Calculated properties

DD-PBE0 on HSE06 geometries gives P on Si's site next to P on Si's site in beta-Si3N4 (P63/m) (charge -1, spin 1/2, about C1 symmetry, nucleus: P with 4 N at 1.54 to 1.70 Å, part of the defect, 4.57 Å from the atom with the most spin) (remark: this charge is never the stable one) a net spin on the atom (in its Voronoi cell) of 0.000 electrons.

DD-RSH-CAM gives an As(Be) center in α-beryllium oxide a distance from the As atom to its nearest neighbour, O (charge +3) of 1.66 Å, a displacement of the As atom from the lattice site (charge +3) of 0.03 Å, a distance from the As atom to its nearest neighbour, O (charge +1) of 1.80 Å, a displacement of the As atom from the lattice site (charge +1) of 0.09 Å, a distance from the As atom to its nearest neighbour, O (charge 0) of 1.93 Å and a displacement of the As atom from the lattice site (charge 0) of 0.33 Å.

DFT-HSE06 gives a •Si≡Si_2O centre near the interface of Si(001)/SiO2/La:HfO2 (at a depth of 0.4 Å in Si, measured from interface 4 between its lower (001) face and SiO2) (remark: one site in one model; this method failed its lab check) a vertical level above valence band of Si (charge -1 to 0) of 0.58 eV, a relaxation energy after the vertical transition (charge -1 to 0) of 0.55 eV and a mass-weighted displacement ΔQ between the charge states (0/-1) of 3.3 amu^½ Å.

r²SCAN+rVV10//rev-vdW-DF2 gives the reaction Ti(CH3C(CH2)CH3)(N(CH3)2)2Cl* → Ti(N(CH3)2)2Cl* + CH3C(CH2)CH3* on Al-terminated Al3Ti(110) (remark: the same calculation in rev-vdW-DF2 missed its lab check; may include the slab's own magnetism) an activation barrier from the adsorbed reactant of 0.46 eV.